bare GaN(10-10), ordered monolayer of the sulfonic acid C12H26O3S (R-SO3H → RSO3* + H*, R = dodecyl, H* on a surface anion) by rev-vdW-DF2 (remark: this kind of calculation missed its lab check) -> surface coverage that minimizes the energy per molecule (out of 2.43, 3.04 and 4.06) 3.04 molecules/nm²
amorphous In-Ga-Zn-O (In:Ga:Zn = 2:1:3), Zn atom (bonded to 4 O; 2.71 Å from the defect) at an O vacancy holding two H (charge +2; as one H on metal and a hydroxyl; the missing O was bonded to 3 In and 1 Zn; nearest metals In at 2.1 Å, In at 2.1 Å, Zn at 2.5 Å, In at 2.6 Å and Zn at 3.2 Å) by HSE06 on r²SCAN geometries (remark: such values missed their lab check; a learned potential made the glass) -> ⁶⁷Zn quadrupole coupling C_Q (eQV_zz/h) 27.5 MHz